Computed values

r2SCAN predicts that AgCu2Cd2V3O12 in I41/a (remark: the magnetic order is undecided) has a maximum local moment m_max of 0.68 μ_B, a J_s of 0.00 T and an energy gain of the FM state over the most stable alternative spin configuration of -2 meV per magnetic atom.
HSE06 gives monoclinic CdCu2Se3SiTe in Cm a calculated energy band gap of 1.38 eV.